* gas-phase dissociative electron attachment e⁻ + Al(iBu)2 → Al(iBu) + iBu⁻: r²SCAN-D4//ωB97X-D3(BJ) (remark: not checked against measurements) thermochemical onset at 0 K 1.98 eV
* gas-phase electron-impact dissociative ionization MoBr(CO) + e⁻ → Br⁺ + Mo(CO) + 2e⁻: r²SCAN-D4//ωB97X-D3(BJ) (remark: not checked against measurements) thermochemical onset at 0 K 16.03 eV
* gas-phase DEA reaction PFCl₂ + e⁻ → PCl₂ + F⁻: CCSD(T)//ωB97X-D3(BJ) (remark: not checked against measurements) thermochemical onset at 0 K 1.65 eV
* e + SbH₂(SH) → SH + SbH₂+ + 2e (dissociative ionization, gas phase): ωB97M-V//ωB97X-D3(BJ) (remark: not checked against measurements) thermochemical onset at 0 K 11.12 eV
* electron-induced dipolar dissociation of gaseous SiFClBrI into Br⁻ and SiFClI⁺: ωB97M-V//ωB97X-D3(BJ) (remark: not checked against measurements) thermochemical onset at 0 K 8.42 eV
* the gas-phase dissociative ionization e⁻ + WOBr → WO⁺ + Br + 2 e⁻: CCSD(T)//ωB97X-D3(BJ) (remark: not checked against measurements; some of this molecule's thresholds have a large triples correction) thermochemical onset at 0 K 11.68 eV
* dissociative electron attachment to gas-phase As(OH)₂ producing As(OH)⁻ and OH: ωB97M-V//ωB97X-D3(BJ) (remark: not checked against measurements) thermochemical onset at 0 K 2.74 eV
* gas-phase electron-impact dissociative ionization WCl₂Br + e⁻ → Br⁺ + WCl₂ + 2e⁻: PBE0-D3(BJ)//ωB97X-D3(BJ) (remark: not checked against measurements; a ground state's spin is unsure) thermochemical onset at 0 K 15.57 eV
* gas-phase dissociative ionization e⁻ + SiMe2Cl → SiMe2 + Cl⁺ + 2 e⁻: PBE0-D3(BJ)//ωB97X-D3(BJ) (remark: not checked against measurements) thermochemical onset at 0 K 16.95 eV
* the gas-phase dissociative electron attachment e⁻ + TiF2(NH2) → TiF2⁻ + NH2: ωB97M-V//ωB97X-D3(BJ) (remark: not checked against measurements) thermochemical onset at 0 K 3.00 eV
* loss of neutral HfCl₃ on electron ionization of gaseous HfCl₃(NC₄H₈) to leave a rearranged NC₄H₈⁺ cation and 2 free electrons, ligand: pyrrolidino: PBE0-D3(BJ)//ωB97X-D3(BJ) (remark: not checked against measurements) thermochemical onset at 0 K 9.37 eV
* OH⁻ + Mn(CO)₃ fragmentation channel in DEA to gaseous Mn(OH)(CO)₃: r²SCAN-D4//ωB97X-D3(BJ) (remark: not checked against measurements; the double hybrid and the other functionals disagree) thermochemical onset at 0 K 2.79 eV
* gas-phase ion-pair formation e⁻ + HfCl2(NEt2) → HfCl2⁻ + NEt2⁺ (rearranged) + e⁻: ωB97M-V//ωB97X-D3(BJ) (remark: not checked against measurements) thermochemical onset at 0 K 7.76 eV
* gas-phase dissociative electron attachment e⁻ + GeMe2F2 → GeMe2F⁻ + F: B2GP-PLYP-D3(BJ)//ωB97X-D3(BJ) (remark: not checked against measurements) thermochemical onset at 0 K 4.03 eV
* the gas-phase dissociative ionization e⁻ + BH2(AsH3) → BH2⁺ + AsH3 + 2 e⁻: B2GP-PLYP-D3(BJ)//ωB97X-D3(BJ) (remark: not checked against measurements; the neutral has a lower form) thermochemical onset at 0 K 9.23 eV
* gas-phase DEA reaction InClBr + e⁻ → InBr + Cl⁻: B2GP-PLYP-D3(BJ)//ωB97X-D3(BJ) (remark: not checked against measurements) thermochemical onset at 0 K -1.69 eV